Simulation summary

r2SCAN+rVV10//rev-vdW-DF2 predicts that the surface reaction cyclo[C(CHCH)CCCHCH]* → CHCHCCHCHCC* on a NiAl(100) surface terminated by Al (remark: not checked against measurements) has a reaction energy with each species adsorbed separately of 0.19 eV. PBEsol on HSE06 geometries predicts that the magnesium–sodium complex (Mg_Si–Na_i) in quartz (SiO2) (P3221) (charge 0, spin 1/2, about C1 symmetry, nucleus: Si with 4 O at 1.60 to 1.62 Å, 3.47 Å from the atom with the most spin) (remark: the isotropic part lacks core polarization) has a Fermi-contact hyperfine coupling a for silicon-29 of 14.3 MHz and an anisotropic HF interaction constant b for ²⁹Si (defined by A∥ = a + 2b) of -0.92 MHz. r2SCAN meta-GGA gives an In atom (with a share of the trapped electrons; neighbours O at 2.14, 2.22, 2.23 and 2.26 Å; nearest metal Zn at 2.63 Å; 4.28 Å from the defect) at interstitial H (charge -1; as a hydroxyl; nearest metals Zn at 2.3 Å, Zn at 2.7 Å, Zn at 2.7 Å, Ga at 2.8 Å and In at 2.8 Å) in non-crystalline In–Ga–Zn oxide with [In]:[Ga]:[Zn] = 1:1:4 (remark: such values missed their lab check, which had only other elements; a learned potential made the glass; metals trap two of the electrons, and in HSE06 such forms are almost never as stable as charge +1; includes a lasting rearrangement of the glass) a ¹¹⁵In NQCC (C_Q) of -259 MHz and an asymmetry η_Q of the quadrupole coupling tensor of 0.46. r2SCAN+rVV10 gives the reaction SbH3(g) → SbH2* + H* (dissociative adsorption) at the two atoms of one dimer (bare As and bare As) on clean GaAs(001)-c(4×4)β surface (central dimer of the block, 1.28 nm² surface cell) (remark: other bonds change too) a length of the newly formed Sb-As bond in the product of 2.76 angstrom and a length of the newly formed H-As bond in the product of 1.51 angstrom. rev-vdW-DF2 gives Al(CH3CH(CH2)CH3)(hfac) adsorbed on Al/Cu-terminated η2-CuAl(001) (axes b < c < a) (hfac: hexafluoroacetylacetonate) a r_max(Al–O), adsorbate-internal bonds of 1.91 angstrom, a r_max(O–C), adsorbate-internal bonds of 1.46 angstrom and a r_max(C–F), adsorbate-internal bonds of 1.38 angstrom. optB86b-vdW on r2SCAN geometries predicts that nickel-site germanium (Ge_Ni) in trigonal Al3Ni2 (P-3m1) (remark: not checked against measurements) has a dissolution energy of Ge with elemental bulk Ge and Ni as reference states of 2.04 eV. optB88-vdW//rev-vdW-DF2 predicts that the dissociation of adsorbed TiI2 into adsorbed TiI and I on the Si/Ti-terminated Ti5Si3(0001) surface (remark: this method puts whole depositions too far uphill; the program warned about an electronic state) has a reaction energy with each species adsorbed separately of -0.50 eV. ωB97M-V/SMD//B3LYP-D4 gives HF(aq) + Sc(OH)2(OScCl2(H2O))(H2O)(aq) → ScFCl2(H2O)(aq) + Sc(OH)3(H2O)(aq) (1 molar in pure water, molecules treated as undissociated, explicit solvent omitted) (remark: checked against only a few measurements; the continuum hydrates HF too weakly) a ΔG_rxn at 25 °C of -19.4 kJ/mol and a Δ_rE (electronic) of -0.3 kJ/mol. HISS gives boron-site aluminum (Al_B) in hexagonal BN (net spin moment: 0 μB for charge 0, 1 μB for charge -1) (remark: one charge is never the lowest (negative U); from an extrapolated curve; such values missed their lab check) a Franck–Condon shift d_FC in charge state -1, from the geometry of charge state 0 of 1.32 eV. r2SCAN+rVV10 predicts that the reaction N-H* + SiH3(NiPr2) → N-SiH3* + HNiPr2 (first ligand exchange) on NH2- and H-passivated Si(100)-2×1 with one of each per dimer, lined up on opposite sides of the dimer row (simulation cell of area 1.18 nm²) (remark: its k-points omit Γ, so the gap may be too wide) has a slab HOMO energy vs. vacuum before reaction of -4.53 eV, a lowest unoccupied orbital energy of the unreacted slab on the vacuum scale of -3.01 eV, a post-reaction HOMO level of the slab relative to E_vac (any gaseous by-product removed) of -4.60 eV and a post-reaction slab LUMO (vs. vacuum, any volatile product removed) of -3.07 eV. r2SCAN+rVV10//rev-vdW-DF2 predicts that the reaction Hf(CH3O)(MeCp)2(CH3)(NH3)* → Hf(CH3O)(MeCp)2(CH3)(NH2)* + H* on Hf/N-terminated HfN(100) (remark: this method puts whole depositions too far uphill) has a reaction energy with each species adsorbed separately of -0.28 eV. HSE06 ΔSCF on r2SCAN+rVV10 geometries gives an O atom (bonded to H and C, and to Al of the surface; donating an H bond to O) of intact adsorbed MeOH on clean α-Al2O3(1-102) (adsorbate coverage of 0.82 per nm²) (remark: not checked against measurements) an O 1s BE shift from O bonded to H and C in methanol vapor of -0.43 eV. HSE06 hybrid DFT gives La on Hf's site next to a vacancy of O in HfSiO4 (I41/amd) (charge 0, spin 1/2, about Cs symmetry, nucleus: Hf with 7 O at 2.04 to 2.25 Å, 3.16 Å from the atom with the most spin) (remark: this charge is never the stable one; the isotropic part lacks core polarization) a ¹⁷⁷Hf A-tensor eigenvalue of smallest magnitude of -0.87 MHz, a ¹⁷⁷Hf A-tensor eigenvalue of intermediate magnitude of -6.77 MHz and a ¹⁷⁷Hf HFC principal value A_ii (greatest in magnitude) of -7.03 MHz. HSE06 on r2SCAN geometries predicts that an O atom (bonded to 1 In and 3 Zn at 1.94 to 2.14 Å) in non-crystalline In–Ga–Zn oxide with [In]:[Ga]:[Zn] = 5:1:6 (melt-quench model no. 6, without defects) (remark: such values missed their lab check; a learned potential made the glass; the sign means little, as η is near 1) has a nuclear quadrupole coupling constant C_Q of ¹⁷O of 1.33 MHz. HSE06 on r2SCAN+rVV10 geometries gives Pca2₁ HfO2 with Mg on 6.25% and Nb on 12.5% of the cation sites (unstressed, one Hf26Nb4Mg2O64 SQS, uniform polarization inversion, polar → tetragonal → reversed polar) (remark: the tetragonal structure is distorted) a calculated band gap (at the transition state) of 4.48 eV. HSE06-D3(BJ) on r2SCAN+rVV10 geometries gives a bilayer of PtSSe (S-Pt-Se from the bottom) on PtSSe (Se-Pt-S from the bottom) sliding from AcB CaB to AcB AbC stacking (stacking notation starts at the bottom, capitals mark anions) (remark: not checked against measurements) a change in the electrostatic potential rise from the vacuum below to the vacuum above of 192.3 mV and a switchable P_2D (half the absolute change in vertical dipole per area) of 0.851 pC/m. r2SCAN+rVV10 gives the reaction O-H* + ZnEt2 → O-ZnEt* + C2H6 (first ligand exchange) on AlN(10-10) surface with one OH bonded to each topmost Al atom and one H to each topmost N atom (simulation cell of area 0.93 nm²) a ZPE contribution to E_a (from the adsorbed state) of -0.12 eV, a zero-point energy of the transition state relative to that of the isolated reactants of -0.11 eV, a change in zero-point energy upon adsorption, before any reaction of 0.01 eV and a zero-point contribution to the reaction energy, with reactants and products each at infinite separation of 0.01 eV. HSE06 on r2SCAN geometries predicts that a Ga atom (bonded to 4 O; 3.63 Å from the defect) at an O vacancy holding one H (charge +1; as H on metal; the missing O was bonded to 1 Ga and 2 Zn; nearest metals Zn at 2.0 Å, Ga at 2.1 Å, Zn at 2.3 Å, Ga at 2.9 Å and Ga at 3.2 Å) in amorphous Ga-Zn oxide (Ga:Zn = 1:1) (remark: such values missed their lab check; a learned potential made the glass) has a quadrupole interaction constant C_Q of the ⁷¹Ga nucleus of 11.9 MHz. harmonic transition-state theory on optB88-vdW//rev-vdW-DF2 predicts that the reaction (CH3)2NNH2* → N(CH3)2* + NH2* on Ir(111) precovered with 2.5 Me-amd per nm² (1.61 nm² cell, Me-amd: N,N'-dimethylacetamidinate) (remark: the same calculation in rev-vdW-DF2 missed its lab check on clean surfaces' barriers; may be too fast, as any rise to the separated fragments isn't counted) has a 200 °C forward rate constant, log10(k/s⁻¹) of 10.8, a 300 °C forward rate constant, log10(k/s⁻¹) of 11.1 and a 400 °C forward rate constant, log10(k/s⁻¹) of 11.4. HISS gives V_Al near the interfaces of Si3N4 on polar-terminated Al0.25Ga0.75N (Al0.25Ga0.75N (000-1) N-face against Si3N4, interface 2, 3.9 Å into Al0.25Ga0.75N, site bonded to 4 N) (remark: one site in one model; a nearby site is lower; a lower state of another sort isn't counted; the defect moves or rebonds away from this site; not converged with the cell's size; the same calculation in HSE06 missed its lab check) an effective U for charge state -2 of 0.29 eV. r2SCAN ΔSCF on r2SCAN+rVV10 geometries gives a C atom (in C2F3O2; bonded to 2 O and C) of the adsorbed product of the step OH* + CF3COOH → O2CCF3* + H2O on hydroxylated rutile SnO2(110) with surface densities of 4.7 terminal and 4.7 bridging OH per nm² (adsorbate coverage of 0.78 per nm²) (remark: its lab check passed, but had no case like this; the product may have lower forms; less sure, as electrons probably drifted into a level that the hole pulls down) a C 1s core-level binding energy (CLBE, from the surface's pre-adsorption vacuum level, aligned to one measured peak) of 294.29 eV. HSE06 hybrid DFT predicts that C_O near the a-SiO2/a-InGaZnO4 interface (model 2) (z = 3.4 Å into amorphous InGaZnO4, with z = 0 at interface 2) (remark: one site in one model; the glass itself may hold the carrier; includes a wider rearrangement of the stack; an unsure charge correction; its depth differs with its charge; this method missed its lab check) has a (+6/+4) charge transition level above the VBM of amorphous InGaZnO4 of 2.23 eV. G0W0 from r2SCAN + r2SCAN relaxation energies predicts that aluminum-site cadmium (Cd_Al) in cubic Al3GaP4 (P-43m) (ordered alloy) (remark: not converged with the cell's size; not checked against measurements) has a (0/-1) CTL above the VBM of 0.28 eV. RPBE//rev-vdW-DF2 predicts that NH2NH on Cp-precovered Ru(10-15) (1.8 Cp/nm²) (A = 1.69 nm²) (remark: the same calculation in rev-vdW-DF2 missed its lab check on clean surfaces) has an E_form using NH3 gas and H2 gas as references of 1.22 eV.